Compound	Case	Method	d(H–Si) of the new bond in the product [angstrom]	d(O–Si) of the new bond in the product [angstrom]
Si(100)-(2×1), with one H on each dimer atom	reaction AcOH → OAc* + H* (by O-H scission, opening one of the surface's Si-Si bonds; AcOH = acetic acid), 1.18 nm² cell	r2SCAN+rVV10	1.48	1.70